Ir4Sb3AsTe4 (P1) by GGA-PBEsol (remark: doubtful: two programs disagree under PBEsol) => formation energy from the elements -0.43 eV per atom
tetragonal La$_4$AsTe$_3$ (I4/mmm, tetragonal) by r²SCAN+rVV10+SOC => formation energy from the elements -1.85 eV per atom
trigonal RbScHgBr$_6$ (P312, trigonal) by r²SCAN => formation energy from the elements -1.62 eV per atom
monoclinic Li$_6$Ce$_2$BiAs$_3$ (Cm, monoclinic) by r²SCAN (remark: doubtful: it includes the strain energy of another functional's geometry) => formation energy from the elements -0.98 eV per atom
Ca2Mg3Zn (P63/mmc) by DFT-LDA (remark: doubtful: it includes the strain energy of another functional's geometry) => formation energy from the elements -0.16 eV per atom
tetragonal Ru$_2$Co$_8$In$_5$Ga (I4/mmm, tetragonal) by r²SCAN (remark: doubtful: it includes the strain energy of another functional's geometry) => formation energy from the elements 0.14 eV per atom
tetragonal CaRuSn (P4/nmm, tetragonal) by GGA-PBEsol => formation energy from the elements -0.40 eV per atom
monoclinic Sc$_4$BBrCl$_4$ (C2/m, monoclinic) by r²SCAN => formation energy from the elements -1.87 eV per atom
tetragonal RhPt$_2$Ni$_2$Al$_5$ (P4/mmm, tetragonal) by PET-OMat-S (machine-learned potential) => formation energy from the elements -0.84 eV per atom
tetragonal Ca$_2$Ir$_4$InGe$_3$ (P$\bar{4}$m2, tetragonal) by GGA-PBEsol => formation energy from the elements -0.54 eV per atom
α-germanium monosulfide by rev-vdW-DF2 => formation energy from the elements -0.40 eV per atom [lab value: formation enthalpy -69 kJ/mol, or -0.358 eV/atom (orthorhombic)]
trigonal ScIn$_2$Ga$_3$N$_6$ (P3m1, trigonal) by r²SCAN => formation energy from the elements -0.59 eV per atom
monoclinic Cs$_2$Mg$_2$KTlTe$_4$ (Cm, monoclinic) by AM05 => formation energy from the elements -0.93 eV per atom
monoclinic Zr$_5$TaRu$_8$AlGa (P2/m, monoclinic) by r²SCAN => formation energy from the elements -0.72 eV per atom
InGaB2As3Sb (P1) by MACE-MPA-0 (machine-learned potential) => formation energy from the elements 0.14 eV per atom
tetragonal V$_3$W$_2$Al (P4/mmm, tetragonal) by r²SCAN => formation energy from the elements -0.15 eV per atom